1. TaWSi4 (Cmmm), on the lattice of VWSi4: PBE computed band-gap energy 0.0 eV
2. FeLaPtSi2 (I-4m2, tetragonal): PBE computed band-gap energy 0.0 eV
3. cubic calcium hafnium oxide: GW (G0W0 from LDA) computed band-gap energy 5.2 eV
4. zincblende cadmium(II) telluride (F-43m, cubic), biaxial ε∥ = +1%, (111) plane: GW (G0W0 from PBE) computed band-gap energy 1.3 eV; vs experiment: unstrained CdTe (F-43m): band gap 1.45 eV (298 K)